Computed values

Formula	Symmetry	Functional	Formation enthalpy [eV atom⁻¹]
rhombohedral BaCaTc2O6	No. 155	HSE06	-2.2
cubic LuScOs2	No. 225	r²SCAN	-0.3
tetragonal Na4MgFe2As4	No. 121	r²SCAN+rVV10	-0.4
rhombohedral TlLuO2	No. 166	HSE06+D3	-2.5